* a-GaZnO (Ga:Zn = 5:1), Ga atom (bonded to 5 O at 1.85 to 2.02 Å), no defects, quench #4: HSE06 on r²SCAN geometries (remark: such values missed their lab check; a learned potential made the glass; the sign means little, as η is near 1) ⁷¹Ga quadrupolar coupling constant C_Q 12.0 MHz
* a-GaZnO (Ga:Zn = 1:1), Ga atom (bonded to 4 O at 1.83 to 1.88 Å) (the 2nd highest in coupling of 3 such), no defects, quench #6: DFT-r2SCAN (remark: such values missed their lab check; a learned potential made the glass) ⁷¹Ga quadrupolar coupling constant C_Q -11.1 MHz, EFG asymmetry parameter η 0.84